Simulation summary

When monoclinic Hf₃OS₅ (Cm, No. 8) is calculated with r2SCAN+rVV10, the density is 6.14 g/cm³, the energy above competing phases is 85 meV/atom and the cohesive energy is 6.33 eV/atom.

We ran r2SCAN+rVV10 on chalcopyrite AgInTe₂ and found that its density is 5.93 g/cm³, its energy above competing phases is -20 meV/atom and its cohesive energy is 3.03 eV/atom. In experiments on it, the density is 6.12 g/cm³ (chalcopyrite, X-ray) and the cohesive energy is 2.68 eV per atom (heat of atomization).

When orthorhombic LuScAl₂O₆ (Ibca, No. 73) is calculated with DFT (r2SCAN), the density is 5.70 g/cm³, the energy above competing phases is 36 meV/atom and the cohesive energy is 6.83 eV/atom.

We ran r2SCAN+rVV10 on rhombohedral ScSbSe₃ (R3m, No. 160) and found that its density is 5.25 g/cm³, its energy above competing phases is 41 meV/atom and its cohesive energy is 4.10 eV/atom.

We ran vdW-DF-cx on hexagonal Rh₃Te₄ (P6₃/mmc, No. 194) and found that its density is 8.99 g/cm³, its energy above competing phases is 44 meV/atom and its states at Fermi level is 0.56 per eV per atom.

We ran DFT (r2SCAN) on tetragonal BeB₂CN₄ (I4̄2m, No. 121) and found that its density is 3.43 g/cm³, its energy above competing phases is 98 meV/atom and its cohesive energy is 6.26 eV/atom.

When cubic BaCaSi (F4̄3m, No. 216) is calculated with r2SCAN+rVV10, the density is 3.10 g/cm³, the energy above competing phases is 128 meV/atom and the cohesive energy is 3.51 eV/atom.

We ran DFT (r2SCAN) on hexagonal ZnAl₃ZrN₅ (P6₃mc, No. 186) and found that its density is 4.57 g/cm³, its energy above competing phases is 27 meV/atom and its cohesive energy is 5.59 eV/atom.

We ran r2SCAN+rVV10 on cubic Pd₃ZnIn₄ (Im3̄m, No. 229) and found that its density is 10.01 g/cm³, its cohesive energy is 3.58 eV/atom and its states at Fermi level is 0.266 per eV per atom.

We ran DFT (r2SCAN) on rhombohedral ordered Na₂.₇₅Li₀.₂₅AlF₆ (R3̄, No. 148) and found that its density is 3.00 g/cm³, its energy above competing phases is 14 meV/atom and its cohesive energy is 4.62 eV/atom.

When tetragonal IrO₂ (P4₂/mnm, No. 136) is calculated with DFT (r2SCAN), the density is 11.69 g/cm³, the energy above competing phases is -247 meV/atom, the cohesive energy is 5.19 eV/atom and the states at Fermi level is 0.47 per eV per atom. As measured, it has a density of 11.7 g/cm³ (tetragonal, 298 K) and a cohesive energy of 4.6736 eV per atom (tetragonal, 0 K).

We ran hybrid DFT (HSE06) on Na3Ni2Al3Si14 (R-3m) and found that its density is 2.61 g/cm³ and its energy above competing phases is 111 meV/atom.

We ran r2SCAN+rVV10 on monoclinic Ga₅P₃Se₃ (Pc, No. 7) and found that its density is 4.64 g/cm³, its energy above competing phases is 3 meV/atom and its cohesive energy is 3.68 eV/atom.

We ran DFT (r2SCAN) on tetragonal Ba₂Hf₂Ge₃O₁₂ (I4₁/acd, No. 142) and found that its density is 6.23 g/cm³, its energy above competing phases is 100 meV/atom and its cohesive energy is 6.00 eV/atom.

When monoclinic TcTe₂ (C2/m, No. 12) is calculated with vdW-DF-cx, the density is 8.11 g/cm³, the energy above competing phases is 85 meV/atom and the states at Fermi level is 0.34 per eV per atom. Measurements on TcTe2 (monoclinic) find a density of 7.89 g/cm³ (calculated from lattice constants).

When rhombohedral Sr₄Ga₈Ge₁₅ (R3, No. 146) is calculated with r2SCAN+rVV10, the density is 5.45 g/cm³, the energy above competing phases is -4 meV/atom and the cohesive energy is 3.78 eV/atom. Experiment gives Sr4Ga8Ge15 (type-I clathrate, Pm-3n) a density of 5.36 g/cm³.

When hexagonal Mn₃Co₃Ge₂Si (P6̄2m, No. 189) is calculated with DFT (r2SCAN), the density is 7.45 g/cm³, the energy above competing phases is -6 meV/atom, the cohesive energy is 4.37 eV/atom and the states at Fermi level is 0.24 per eV per atom.

When LiBC (P63/mmc) is calculated with DFT (r2SCAN), the density is 2.17 g/cm³, the energy above competing phases is -87 meV/atom and the cohesive energy is 5.58 eV/atom.

We ran DFT (r2SCAN) on rhombohedral Be₂AlF₇ (R3̄, No. 148) and found that its density is 2.35 g/cm³, its energy above competing phases is 7 meV/atom and its cohesive energy is 5.38 eV/atom.

We ran r2SCAN+rVV10 on PtTe3 (R-3m) and found that its density is 9.32 g/cm³, its energy above competing phases is 131 meV/atom, its cohesive energy is 3.60 eV/atom and its states at Fermi level is 0.58 per eV per atom.

We ran r2SCAN+U on triclinic Sr₅Cu₆O₁₄ (P1̄, No. 2) and found that its density is 4.85 g/cm³.

When hexagonal CuCrS₂ (P6₃mc, No. 186) is calculated with r2SCAN+rVV10, the density is 4.62 g/cm³, the energy above competing phases is 15 meV/atom and the cohesive energy is 4.28 eV/atom.

When orthorhombic Co₂Si is calculated with DFT (r2SCAN), the density is 7.74 g/cm³, the energy above competing phases is 4 meV/atom, the cohesive energy is 5.02 eV/atom and the states at Fermi level is 0.47 per eV per atom. As measured, it has a density of 7.42 g/cm³ (α (orthorhombic)).

We ran r2SCAN+rVV10 on tetragonal BiGeO₄ (I4₁/a, No. 88) and found that its density is 8.10 g/cm³, its energy above competing phases is 99 meV/atom, its cohesive energy is 4.41 eV/atom and its states at Fermi level is 0.33 per eV per atom.